crystal & space group & system & theory & remark & result \\
\hline
InSeBr & P3m1 & - & TASK & doubtful & harmonic average of the effective mass of holes over crystal directions 0.548 m₀ \\
C₆H₅IN₂ & P1̄ & - & r2SCAN+D3(BJ) & doubtful & harmonic average of the effective mass of holes over crystal directions 3.416 m₀ \\
Bi₂UO₆ & P3̄m1 & +3% biaxial strain in the (0001) plane & mTASK & - & harmonic average of the effective mass of holes over crystal directions 1.809 m₀ \\
TaCu₃S₃Te & R3m & - & SCAN+rVV10 & - & harmonic average of the effective mass of holes over crystal directions 0.638 m₀ \\
NaTl₂SbO₄ & I4̄ & - & PBEsol & doubtful & harmonic average of the effective mass of holes over crystal directions 4.749 m₀ \\
La₂C₂P₄ClF & Pm & - & N12 & doubtful: the gap is so narrow that the bands may be inverted & harmonic average of the effective mass of holes over crystal directions 0.456 m₀ \\
AgGaO2 & Pna21 & +1% biaxial strain in the (100) plane & r²SCAN & doubtful & harmonic average of the effective mass of holes over crystal directions 5.076 m₀ \\
B2S2O9 & C2 & +1% biaxial strain in the (001) plane & rev-vdW-DF2 & - & harmonic average of the effective mass of holes over crystal directions 2.728 m₀; E_strain 0.810 meV atom⁻¹; mean biaxial stress (tension positive) 1.643 GPa \\
Al₂GaAs₃ & P3m1 & +1.2% biaxial strain in the (0001) plane & r2SCAN+D3(BJ) & - & harmonic average of the effective mass of holes over crystal directions 0.244 m₀ \\
LaSH & P6̄m2 & at 12 GPa & r²SCAN & - & harmonic average of the effective mass of holes over crystal directions 0.421 m₀ \\
In₂Ca₃O₆ & I4/mmm & - & PBEsol & - & harmonic average of the effective mass of holes over crystal directions 0.924 m₀ \\
C₁₂H₁₄Cl₄N₄O₂Pt & P1̄ & - & r2SCAN+D3(BJ) & doubtful & harmonic average of the effective mass of holes over crystal directions 8.246 m₀ \\
N & P1̄ & at 3 GPa & r2SCAN-L & doubtful & harmonic average of the effective mass of holes over crystal directions 4.697 m₀ \\
ScY₃La₂Se₉ & P3m1 & - & r²SCAN & - & harmonic average of the effective mass of holes over crystal directions 0.462 m₀ \\
rhombohedral NbKO₃ & R3m & +0.75% shear strain between [11-20] and [1-100] & HSE06 & doubtful & harmonic average of the effective mass of holes over crystal directions 1.605 m₀ \\
C23H6F10O2S2 & P-1 & at 1 GPa & HSE06+D3(BJ) & doubtful & harmonic average of the effective mass of holes over crystal directions 2.227 m₀ \\
TiLiCs₂Cl₆ & P3̄m1 & - & r²SCAN & - & harmonic average of the effective mass of holes over crystal directions 3.988 m₀; maximum spin magnetic moment on a single atom 0.863 μ_B \\
FeCdRbCsH₆ & P3m1 & on the lattice of CsRbMgFeH6 & HSE06 & doubtful & harmonic average of the effective mass of holes over crystal directions 7.503 m₀ \\
C₂HgN₂Se₂ & C2/m & - & r2SCAN+D4 & - & harmonic average of the effective mass of holes over crystal directions 0.985 m₀ \\
ordered Si₀.₅Ge₀.₅ & I4̄ & - & LMBJ & - & harmonic average of the effective mass of holes over crystal directions 0.191 m₀ \\
Pb₂TlKBr₆ & R3 & - & AM05 & - & harmonic average of the effective mass of holes over crystal directions 0.409 m₀ \\
C₆F₄Cl₂ & P2₁/c & - & r2SCAN+D3(BJ)-ATM & doubtful & harmonic average of the effective mass of holes over crystal directions 4.852 m₀ \\
Co₈P₈Te₅Se₃ & P1 & -3% biaxial strain in the (001) plane, other dimensions held & PBEsol & - & harmonic average of the effective mass of holes over crystal directions 0.379 m₀; E_strain 36.25 meV atom⁻¹; mean biaxial stress (tension positive) -13.40 GPa \\
C₈H₇BrO₂ & P1̄ & at 6 GPa & r2SCAN+D3(BJ) & doubtful & harmonic average of the effective mass of holes over crystal directions 1.921 m₀ \\
HBr phase III & - & -2.4% biaxial strain in the (001) plane & r²SCAN & - & harmonic average of the effective mass of holes over crystal directions 1.115 m₀ \\
C₆H₆N₂O₅ & P2₁/c & at 4 GPa & rVV10 & doubtful & harmonic average of the effective mass of holes over crystal directions 7.679 m₀ \\
LiNbO3-type TaLiO₃ & - & +1% uniaxial strain along [1-100] & TASK & doubtful & harmonic average of the effective mass of holes over crystal directions 2.571 m₀ \\
Bi₆O₈S & R3̄ & - & r²SCAN & - & harmonic average of the effective mass of holes over crystal directions 1.666 m₀ \\
CrFCl₂ & Immm & +2% biaxial strain in the (001) plane, other dimensions held & SCAN & - & harmonic average of the effective mass of holes over crystal directions 2.015 m₀; maximum spin magnetic moment on a single atom 2.888 μ_B \\
C₄H₅F₂NO₂ & P2₁/c & at 1.5 GPa & rVV10 & doubtful & harmonic average of the effective mass of holes over crystal directions 7.707 m₀ \\
Cs4Ca4AsPSb2 & Aem2 & at 3 GPa & r²SCAN & doubtful & harmonic average of the effective mass of holes over crystal directions 2.030 m₀ \\
Au2CdSiTe4 & I-42m & - & TASK & - & harmonic average of the effective mass of holes over crystal directions 0.082 m₀ \\